Relaxed structures from a DFT study of these cases:
- an O vacancy with added S near the interface of HfO2/SiO2 on Si0.75Ge0.25(001) strained to Si
- an O vacancy near the interface of HfO2/SiO2 on Si0.75Ge0.25(001) strained to Si

They can include metastable forms and reference structures, such as a clean host or a free molecule. Learned potentials proposed many of the starting structures, and made any amorphous part.

A periodic cell (Ge22H4Hf33O130Si100), relaxed in r2SCAN:
289
Lattice="10.8885 0 0 0 10.8885 0 1.0626 -0.3853 38.1647" pbc="T T T"
O 2.883 2.764 0.081
O 8.355 8.131 0.132
Si 4.086 3.865 0.223
Si 9.514 9.273 0.203
Si 1.632 1.75 0.332
Si 2.044 7.063 0.295
Si 4.12 9.39 0.287
Si 7.244 6.981 0.409
Si 7.542 1.804 0.49
Si 9.187 3.573 0.49
Ge 2.873 0.059 1.545
Si 0.292 8.145 1.5
Si 8.558 0.055 1.64
Si 5.721 2.781 1.612
Si 3.115 5.51 1.642
Ge 5.636 8.186 1.644
Ge 8.35 5.392 1.738
Ge 0.112 2.759 1.773
Si 4.344 1.378 2.942
Ge 1.608 4.212 3.005
Si 9.863 6.792 2.962
Si 1.569 9.524 2.975
Ge 7.071 9.616 2.983
Si 6.965 4.094 3.141
Si 4.383 6.806 3.118
Si 9.814 1.295 3.181
Si 5.665 0.049 4.384
Ge 2.987 2.739 4.365
Si 8.397 2.717 4.435
Si 0.256 5.512 4.441
Si 2.963 8.204 4.377
Ge 8.465 8.162 4.354
Si 0.311 -0.042 4.475
Si 5.706 5.477 4.522
Si 1.646 1.367 5.81
Si 7.029 1.374 5.767
Si 4.316 4.108 5.795
Si 9.791 4.098 5.787
Si 7.108 6.831 5.829
Si 1.621 6.856 5.765
Si 9.799 9.525 5.787
Si 4.34 9.552 5.778
Ge 8.413 0.011 7.149
Si 3.023 0.046 7.181
Si 0.269 2.732 7.165
Ge 5.67 2.726 7.164
Ge 2.969 5.489 7.171
Si 8.471 5.471 7.187
Ge 0.24 8.152 7.183
Si 5.731 8.203 7.163
Si 9.797 1.375 8.54
Si 4.406 6.821 8.54
Si 4.353 1.374 8.605
Si 1.607 4.102 8.55
Ge 7.064 4.119 8.569
Si 9.783 6.805 8.614
Si 7.068 9.545 8.577
Ge 1.633 9.565 8.563
Si 11.086 -0.002 9.927
Si 3.011 2.801 9.917
Si 0.28 5.449 9.948
Ge 3.077 8.186 9.947
Si 5.756 0.038 9.96
Ge 8.423 2.694 9.983
Si 5.705 5.482 9.971
Si 8.412 8.189 9.959
Si 1.61 1.393 11.133
Si 9.761 4.139 11.295
Si 1.697 6.787 11.282
Si 7.038 6.857 11.333
Si 4.454 9.573 11.329
Si 7.068 1.327 11.449
Si 4.388 4.114 11.377
Si 9.741 9.537 11.379
Ge 3.017 0.12 12.525
Ge 11.104 2.66 12.529
Si 11.238 8.165 12.585
Si 3.071 5.537 12.732
Ge 8.411 5.516 12.724
Si 5.737 2.748 12.802
Ge 5.755 8.216 12.837
Si 8.368 -0.071 12.883
Ge 1.673 4.013 13.855
Si 1.685 9.596 13.86
Si 9.801 1.342 14.05
Si 10.025 6.761 13.99
Si 4.348 1.339 14.099
Si 7.053 4.154 14.193
Si 4.297 6.934 14.253
Ge 7.038 9.536 14.55
Si 2.691 2.47 15.243
Si 11.058 5.112 15.226
O 9.495 7.744 15.207
Si 0.553 0.186 15.258
Si 8.755 2.977 15.331
Si 3.232 8.775 15.4
Si 5.914 5.793 15.532
Si 5.019 10.444 15.47
O 1.615 1.34 15.731
O 9.901 4.067 15.816
O 7.162 6.713 16.09
Si 8.216 7.965 16.187
H 0.873 5.774 16.345
O 8.172 2.202 16.65
O 3.037 3.301 16.594
O 11.109 10.287 16.661
O 2.361 8.638 16.826
H 5.226 0.015 16.876
O 5.096 5.388 16.887
Si 1.142 9.368 17.646
Si 2.535 3.373 18.129
O 6.421 3.504 18.054
O 9.925 5.925 18.123
Si 7.825 2.7 18.151
O 1.016 3.992 18.235
Si 5.271 4.618 18.289
Si 9.561 7.513 18.298
O 10.989 8.299 18.278
O 2.599 1.884 18.734
O 9.173 3.472 18.657
O 3.78 4.196 18.81
Si 10.436 4.516 18.785
O 1.827 10.242 18.831
O 7.435 1.46 19.09
O 5.918 5.546 19.451
Si 1.974 0.737 19.669
O 8.866 7.734 19.791
O 11.372 1.277 20.044
O 6.609 10.057 20.134
Si 7.472 0.536 20.403
O 10.663 4.774 20.357
O 9.059 0.237 20.627
O 2.844 0.546 21.015
Si 6.352 5.171 20.968
Si 10.324 1.025 21.221
O 7.792 4.511 21.242
Si 9.133 7.986 21.379
Hf 5.955 8.784 21.472
O 5.246 4.14 21.595
O 6.347 6.647 21.666
O 10.327 8.929 21.714
O 6.994 1.22 21.779
O 3.212 5.74 21.817
Hf 9.683 4.463 21.976
O 4.105 8.213 22.037
O 9.986 2.415 22.06
O 9.269 6.575 22.233
O 7.809 8.573 22.232
O 2.811 3.124 22.313
Si 3.848 4.348 22.345
O 1.507 7.678 22.302
O 10.981 0.263 22.494
Si 2.971 7.167 22.525
O 5.338 10.267 22.726
Hf 3.099 1.012 22.923
O 11.257 4.805 23.296
Hf 11.532 9.214 23.268
O 2.534 9.938 23.438
Hf 7.541 6.625 23.496
Hf 6.532 0.838 23.677
O 4.852 1.938 23.732
O 1.549 1.794 23.879
O 3.799 4.582 24.003
O 6.431 4.992 23.973
Hf 10.393 1.522 24.119
O 8.823 4.851 24.106
O 8.366 1.96 24.152
O 3.303 7.19 24.2
O 5.835 7.6 24.198
Hf 1.805 3.809 24.323
Hf 4.393 9.18 24.281
O 11.423 7.812 24.81
Hf 10.392 6.016 24.889
O 8.695 7.438 24.946
O 10.601 10.584 24.891
O 6.184 10.132 25.036
Hf 5 5.904 25.139
O 3.678 0.31 25.21
Hf 7.464 3.589 25.162
O 10.964 3.057 25.412
O 1.343 5.462 25.619
O 6.539 1.656 25.689
Hf 4.502 2.178 25.866
O 2.678 2.992 26.049
O 5.548 3.992 26.084
Hf 2.118 7.298 26.162
O 3.68 8.751 26.184
O 6.667 6.252 26.475
O 3.722 6.005 26.662
O 8.57 9.754 26.676
O 9.758 5.98 26.766
Hf 6.783 -0.262 26.902
Hf 8.266 7.57 26.94
Hf 10.489 10.401 26.944
O 1.425 0.757 27.007
O 1.247 9.101 27.023
O 7.963 3.737 27.054
Hf 2.988 10.453 27.059
O 9.896 1.435 27.183
Hf 0.911 2.698 27.312
O 4.659 0.872 27.501
O 6.463 8.799 27.707
Hf 6.48 4.897 28.045
O 1.909 6.884 28.224
O 9.941 7.93 28.177
O 7.236 1.117 28.334
O 10.36 3.896 28.353
Hf 8.847 2.477 28.527
O 2.215 3.775 28.473
O 4.878 3.652 28.616
Hf 3.349 5.459 28.648
O 7.993 6.154 28.704
Hf 9.927 5.838 28.906
O 5.196 6.374 28.999
O 2.744 9.699 29.02
O 10.594 10.318 29.03
Hf 11.693 8.495 29.132
Hf 5.573 1.862 29.356
O 0.905 1.852 29.505
Hf 5.747 8.311 29.544
O 7.277 3.454 29.555
O 5.385 10.464 29.809
O 3.707 1.486 30.051
O 11.041 6.921 30.269
O 9.253 1.859 30.421
Hf 2.34 2.953 30.354
O 2.882 5.096 30.536
O 7.365 8.194 30.523
Hf 10.88 0.474 30.738
Hf 3.581 10.34 30.672
O 9.523 4.644 30.894
O 4.384 8.45 31.041
O 0.903 9.344 31.04
O 5.837 2.482 31.39
Hf 7.912 3.225 31.546
O 1.931 0.837 31.759
O 1.043 3.667 31.81
Si 10.563 4.483 32.111
Si 7.697 8.392 32.092
O 3.493 3.365 32.224
O 7.064 4.912 32.23
Hf 11.151 7.85 32.297
O 9.868 0.08 32.432
O 2.381 7.192 32.416
O 9.159 7.833 32.359
O 7.448 9.939 32.468
Hf 2.5 5.165 32.617
Si 4.822 2.582 32.668
O 7.794 1.692 32.788
O 11.222 5.795 32.775
O 6.489 7.576 32.909
O 3.198 9.819 32.853
O 4.249 1.099 33.038
Si 8.395 0.232 33.079
Si 2.737 0.458 33.146
O 4.717 5.926 33.099
Hf 4.043 7.933 33.113
O 9.748 3.567 33.214
Si 6.367 5.923 33.246
O 5.439 3.298 33.998
O 11.197 8.701 34.087
O 1.923 0.765 34.47
O 2.432 5.175 34.58
O 8.258 0.047 34.703
O 7.185 5.828 34.658
Si 9.978 3.418 34.875
O 3.409 7.591 34.971
O 11.507 2.869 35.212
O 8.788 2.489 35.418
O 9.637 4.898 35.416
O 9.261 7.456 35.398
O 3.49 2.532 35.481
Si 5.118 2.783 35.53
Si 10.761 8.122 35.522
Si 1.959 1.949 35.588
Si 8.49 6.046 35.615
Si 2.438 6.427 35.601
Si 7.807 1.222 35.717
O 6.194 1.549 35.67
O 11.82 6.955 35.886
O 5.462 3.783 36.776
O 10.832 9.201 36.767
O 1.876 1.263 37.054
O 2.864 5.861 37.069
O 7.887 5.974 37.122
O 8.139 0.759 37.221
H 5.84 9.576 37.247
H 10.749 3.627 37.338
O 4.074 7.902 37.968
